Computed values

- Ni solute at the Σ7(321)[-111] STGB of fcc Cu, 1 solute atom per 0.96 nm²: r²SCAN (remark: not checked against measurements) free-surface segregation energy, ΔE_seg^FS, relative to substitutional solute in bulk Cu, for the lowest-energy site on either fracture surface (negative = segregation favored) 0.00 eV
- initially clean rutile GeO2(110) with 8.4 adsorbed HCl molecules per nm², 1.07 nm² slab cell: r²SCAN+rVV10 (remark: from a provisional projection; sensitive to the slab's thickness) arithmetic mean of the H-O ICOHP over added H atoms bonded to 1 O -8.37 eV, average H–O ICOBI of added H atoms coordinated to 1 O 0.66
- an O vacancy near the interface of orthorhombic HfO2(100) on amorphous SiO2, 5.7 Å into the orthorhombic HfO2 from interface 2, at a site bonded to 3 Hf: HISS (remark: one site in one model; shallow levels aren't counted; a nearby site is lower; a lower state of another sort isn't counted) most stable charge state for E_F at the valence band maximum of orthorhombic HfO2 2 e, q_stable at E_F = E_CBM of orthorhombic HfO2 -2 e
- HfZrO4 (space group Pc), F on O's site next to Sc on Hf's site, polar orthorhombic phase, Hf and Zr in alternate (001) planes, charge 0, on the O site with 2 Hf at 2.04 to 2.13 Å and 1 Zr at 2.17 Å: r²SCAN Bader effective charge of an individual O atom at a distance of 2.2 Å from the defect center -1.32 e, Bader effective charge of an individual O atom at a distance of 2.3 Å from the defect center -1.34 e, Bader effective charge of an individual O atom at a distance of 2.4 Å from the defect center -1.31 e, Bader effective charge of an individual O atom at a distance of 2.6 Å from the defect center -1.33 e, Bader effective charge of an individual O atom at a distance of 2.8 Å from the defect center -1.34 e, Bader effective charge of an individual O atom at a distance of 2.9 Å from the defect center -1.32 e